PBEsol predicts that Cr₂Ge₂STe₃ [R3m] has a theoretical band gap of 0.00 eV.
LDA predicts that BaSrNb2O6 [Fm-3m] (at 7.5 GPa) has a D(E) averaged from about 0.2 eV below to about 0.2 eV above E_F of 0.213 states/eV per atom.
PET-OMat-S (machine-learned potential) predicts that Sr₂Ag₆AlGa₃ [P6̄m2] has a min. optical phonon freq. at Γ (imag. as negative) of 55.17 1/cm.
PBEsol gives MgNi₂B₂ [I4/mmm] a (ρλ)_ab of 8.067 10⁻¹⁶ Ω m², a ρ_0 × λ (∥ c) of 7.321 10⁻¹⁶ Ω m², a ν (Hill average) of 0.298, a longitudinal sound speed in the polycrystalline material of 7.543 km/s, a shear sound speed (polycrystalline) of 4.045 km/s and a Debye temperature derived from elastic moduli of 630.2 K.